First-principles data

| crystal | space group | system | functional | remark | result |
|---|---|---|---|---|---|
| substrate-free Hf0.5Zr0.5O2 film with a thickness of 16 cation layers, cut parallel to the (101) plane of the polar Pca21 crystal | - | spontaneous polarization along c, Hf/Zr/Hf/Zr plane sequence, bare slab | one-shot HSE06 on r²SCAN+rVV10 orbitals and geometries | not checked against measurements; it may have no barrier to the lower form; only metastable; the k-mesh can miss a band edge | ionisation energy (polarization's positive face) 3.36 eV; ionisation energy (polarization's negative face) 7.36 eV; electron affinity (polarization's positive face) 1.45 eV; electron affinity (polarization's negative face) 5.45 eV; calculated band gap (counting any surface states) 1.91 eV |
| amorphous In-Ga-Zn oxide (In:Ga:Zn = 2:3:1) | - | O atom (bonded to 1 In and 2 Ga; to 2 In and 2 Ga without the defect; 3.39 Å from the defect) at interstitial H (charge +1; as a hydroxyl; nearest metals Ga at 2.3 Å, In at 2.6 Å, In at 2.7 Å, In at 2.9 Å and In at 2.9 Å) | HSE06 on r²SCAN geometries | such values missed their lab check; a learned potential made the glass; the sign means little, as η is near 1 | quadrupole coupling C_Q of ¹⁷O 4.55 MHz |
| monoclinic hafnium dioxide | P21/c, #14 | Nb–O complex (Nb_Hf–O_i), charge -2, spin 1/2, about C1 symmetry, nucleus: Hf with 7 O at 2.04 to 2.24 Å, 4.14 Å from the atom with the most spin | DD-PBE0 on HSE06 geometries | - | net spin on the atom (in its Voronoi cell) 0.002 electrons |
| Zn segregated at the Σ9 (221)[1-10] symmetric tilt grain boundary in fcc Rh | - | one impurity atom per 0.87 nm² | DFT-PBEsol | the same calculation in r2SCAN missed its lab check | segregation energy from a substitutional site in bulk Rh (negative if bound) (most stable site) -0.12 eV |